## trigonal TiMoN2 in P-3m1, in the HfMoN2 lattice
LDA results
mean magnitude of the group velocity on the Fermi surface: 3.377 10⁵ m/s